rhombohedral Nb2Mn3Ge [R-3m]
functional: PBEsol+DMFT
largest paramagnetic-state d-shell local moment at long times: 1.386 μ_B
largest unscreened (instantaneous) d-shell local moment: 2.411 μ_B
mass enhancement m*/m: 2.877